PBE0 run on SrSc2ZrO6 (space group R32) finished: computed smallest direct gap = 5.391 eV
rev-vdW-DF2 run on monoclinic ZrPdS4 (space group P2/m, monoclinic) (remark: doubtful: the gap is so narrow that the bands may be crossed or inverted) finished: computed smallest direct gap = 0.440 eV
PBEsol+D3(BJ) run on CuInSe2, sheet, on the lattice of CuInTe2 finished: computed smallest direct gap = 0.991 eV
GW (G0W0 from PBE) run on rock-salt rubidium bromide, biaxial ε∥ = +1.5%, (110) plane finished: computed smallest direct gap = 6.567 eV; vs observed: unstrained RbBr (rocksalt, Fm-3m): band gap = 7.4 eV